a free-standing (100) film of 6 cation layers cut from antipolar orthorhombic (Pbca) ZrO2 (indexed on a 10.1 × 5.3 × 5.1 Å cell, with 2 NH3 taken up on each face per 27 Å² cell) was studied in one-shot HSE06 on r²SCAN+rVV10 orbitals and geometries (remark: not checked against measurements; the bare film is only metastable), where its binding energy per adsorbed NH3 relative to the pristine film (negative for favorable binding) equals -0.974 eV.
Within one-shot HSE06 on r²SCAN+rVV10 orbitals and geometries, a free-standing HfO2 slab (parent phase: polar orthorhombic Pca21, orientation: (101), cation layers: 8) (4 adsorbed H2O per face in a 36 Å² cell, negative face given 1 H⁺ taken from the positive face, polar direction c) (remark: not checked against measurements; the bare film is only metastable) is found to have a ΔE per cell for H2O uptake by the bare film (ΔE < 0 is favorable) of -10.233 eV.
a free-standing Hf0.5Zr0.5O2 slab (parent phase: polar orthorhombic Pca21, orientation: (101), cation layers: 8) (polar axis c, Hf and Zr in alternate planes, with 1 × (O replaced by N on the positive face and H⁺ added on the negative face) per 37 Å² cell) was studied in r²SCAN on r²SCAN+rVV10 geometries (remark: not checked against measurements; the bare film is only metastable), where its energy change ΔE on adding charges to the faces of the bare film by uptake of NH3 and loss of H2O (per pair, negative when favoured) equals 0.237 eV.